DFT results

NaBaEuSi3O9 in P212121 by r2SCAN → ratio of bulk to shear moduli (K/G) 2.06, speed of sound (longitudinal) 5.37 km s⁻¹, transverse wave speed c_T 2.91 km s⁻¹, average speed of sound 3.25 km s⁻¹, Debye temperature 406 K, minimal lattice thermal conductivity (k_min) 1.1 W/m·K
Co2BeGe in Fm-3m, no. 225 by r2SCAN → Co 3d PDOS per atom integrated over occupied states 8.0, centroid of the occupied Co 3d PDOS (E_F = 0) -2.10 eV, Ge 4s PDOS per atom integrated over occupied states 1.2, centroid of the occupied Ge 4s PDOS (E_F = 0) -10.51 eV, Ge 4p PDOS per atom integrated over occupied states 2.8, centroid of the occupied Ge 4p PDOS (E_F = 0) -5.23 eV
K4IO5 in I4, no. 79 by HSE06 → maximum magnitude of the atomic-sphere moment μ(O) 0.17 μ_B
C12H44N4O16P4 in P-1, no. 2 by HSE06 → calculated band gap 7.75 eV
Th2Al7 in Pbam, no. 55 by r2SCAN → ε_2 at 0.5 eV excluding the intraband (Drude) term 99, ε_2 at 0.75 eV excluding the intraband (Drude) term 77, ε_2 at 1 eV excluding the intraband (Drude) term 69, ε_2 at 1.25 eV excluding the intraband (Drude) term 52, ε_2 at 1.5 eV excluding the intraband (Drude) term 48, ε_2 at 2 eV excluding the intraband (Drude) term 36
MgHgCd2Se4 in I-42m, no. 121 by r²SCAN + spin-orbit coupling → VB split-off energy 0.32 eV, SOC-induced valence-band spin splitting 1 meV, valence-band spin-splitting coefficient α 0.08 eV Å, conduction-band spin splitting Δ_c 0.00 meV
KAgZrTe3 in P21/m, no. 11 by r²SCAN+rVV10 → first-neighbor distance r(Ag–Te) 2.77 Å, first-neighbor distance r(Zr–Te) 2.85 Å, first-neighbor distance r(K–Te) 3.48 Å
Zr5PtZn4 in P4/mmm, no. 123 by r2SCAN → L* 80, CIELAB a* (+ red, − green) -3, CIE 1976 b* coordinate 4, CIELAB chroma C* 5
Rb2PuHCl6 in P-1, no. 2 by r²SCAN+rVV10 → electron density-of-states effective mass 17 m_0, 300 K effective density of conduction-band states N_C 1.8e+21 cm^-3, spacing of the two lowest conduction bands in the spin channel of the CBM 0.01 eV, spin splitting between the conduction band edges 1.62 eV, effective hole mass for density of states calculations 25 m_0, N_v at 300 K 3.1e+21 cm^-3
Ba4YU3O12 in C2/m, no. 12 by HSE06 → calculated band gap 2.09 eV
Ba3ZnIn2 in Cmmm, no. 65 by r2SCAN → average QTAIM atomic volume of Ba 31.4 Å^3, average QTAIM atomic volume of Zn 38.3 Å^3, average QTAIM atomic volume of In 45.0 Å^3
BaAuGa in P63/mmc, no. 194 by r2SCAN → DOS at E_F with SOC 0.53 per eV per atom
SrMoAsO6 in P312, no. 149 by r²SCAN+U shifted to the HSE06 gap → calculated E_onset − E_g 0.32 eV, E_onset (direct absorption, α = 10/μm) 3.43 eV, coefficient of direct absorption for 589 nm light 0.00 per μm, ideal solar conversion efficiency of a 0.5 micron thick PV cell without phonon-assisted absorption 13.6 %
K2Tl12O7 in P-3, no. 147 by r²SCAN+rVV10 → first-neighbor distance r(Tl–O) 2.44 Å, first-neighbor distance r(K–O) 2.69 Å
Pb2ZrTiO6 in R3m by GW (G0W0@r²SCAN) → calculated band gap 4.20 eV
ZnTiO3 (zinc metatitanate) in Cmc21, no. 36 by r2SCAN → r2SCAN E_g w/o SOC 2.79 eV [experiment: ZnTiO3 (R-3): band gap = 3.1 eV]
LaY5Rh6 in Immm by r2SCAN → unscreened Drude plasma energy 4.03 eV, minimum Drude plasma frequency over polarization directions 3.73 eV, lowest plasmon frequency 11.37 eV, localized surface plasmon resonance quality factor −ε_1/ε_2 at 633 nm 0.39, total solar absorptance of an opaque surface 41 %, daylight transmittance of a 10 nm film 43 %
NiRu2Pt in Pmma, no. 51 by r2SCAN → magnetization M 0.00 Bohr magnetons per atom
YAgZnF6 in P-31c, no. 163 by r2SCAN → calculated band gap 3.03 eV
AgPF6 (silver hexafluorophosphate) in Fm-3m, no. 225 by r2SCAN → Ag 4d PDOS per atom integrated over occupied states 10, occupied Ag 4d band center relative to the valence band maximum -0.38 eV, P 3p PDOS per atom integrated over occupied states 0.8, occupied P 3p band center relative to the valence band maximum -7.69 eV, F 2p PDOS per atom integrated over occupied states 5.6, occupied F 2p band center relative to the valence band maximum -4.42 eV
Tl3Ag(SeO4)2 in P-3m1, no. 164 by r²SCAN + spin-orbit coupling → electronic band gap at the r2SCAN+SOC level 3.14 eV
MgNi4Al3 in R-3m by r2SCAN → Fermi-level DOS projected onto Ni 3d orbitals (per eV per Ni atom) 0.54, Fermi-level DOS projected onto Al 3p orbitals (per eV per Al atom) 0.29
C19H14F3OP in P-1 by r²SCAN+rVV10 shifted to the HSE06 gap → refractive index at 589 nm for light polarized at 27° to a 1.75, refractive index for 589 nm light polarised at an angle of 20° to the b-axis 1.82, refractive index (589 nm, 48° from c) 1.86
Pd8P in I4/mmm, no. 139 by r2SCAN → DOS(E_F) 1.18 per eV per atom